DFT results

With r2SCAN, we obtain for α-Th2Fe7 (P63/mmc) a DOS at E_F with SOC of 0.76 per eV per atom.